Simulation summary

trigonal Ti3S2Se4 (P-3m1) by rev-vdW-DF2 => formation enthalpy -1.30 eV/atom
rhombohedral SrRuCdH6 (R3m) by RPA@r2SCAN => formation enthalpy -0.27 eV/atom